Within GFN1-xTB (tight binding), Si₂GeC (space group P4̄m2, #115) (remark: doubtful: the cell and its end members may not have kept one structure) is found to have a ΔH_mix relative to SiC (F4̄3m) and SiGe (F4̄3m) of 196.1 meV per atom.